Y3Pt3In2Sn in Amm2 by r²SCAN → resistivity times mean free path along worst axis 44.7 ×10⁻¹⁶ Ω m²
Y3RuAl3Sn2 in P-62m by r²SCAN → resistivity times mean free path along worst axis 61.6 ×10⁻¹⁶ Ω m²